DFT results

* YVO4 (space group I41/amd), -1.5% biaxial strain in the (001) plane: DD-r2SCANH computed lowest direct bandgap 5.513 eV [measured: unstrained YVO4 (I41/amd): optical gap 4.0 eV (absorption edge, approximate)]